First-principles data

## tetragonal Zr2N2O [I4/mmm, #139], (1 0 1) facet, 11.3 Å thick layer
DFT (PBEsol) results
calculated smallest direct gap: 2.303 eV

## high-temperature barium metagermanate, (1 0 0) facet, 4.6 Å thick layer
hybrid DFT (HSE06) results
calculated smallest direct gap: 5.532 eV

## orthorhombic Rb3TaSe2Po2 [Fmm2, #42], (1 1 0) facet, 21.2 Å thick layer
HSE12 results
calculated smallest direct gap: 2.447 eV

## tetragonal BaMgBiH [P4/nmm, #129], (1 0 0) facet, 4.7 Å thick layer
r²SCAN+D3(BJ) results
calculated smallest direct gap: 1.434 eV

## rhombohedral BaSrTe2 [R3m, #160], (11-20) facet, 7.0 Å thick layer
hybrid DFT (HSE06) results
calculated smallest direct gap: 2.417 eV

## monoclinic K3BP2 [C2/c, #15]
r²SCAN+D3(BJ) results
calculated smallest direct gap: 2.233 eV

## tetragonal ScCuOS [P4/nmm, #129], (1 0 1) facet, 16.5 Å thick layer
HISS results
calculated smallest direct gap: 3.124 eV

## SrSiO3 [Pna21], (010) surface, 5.6 Å film
DFT (LDA) results
calculated smallest direct gap: 4.021 eV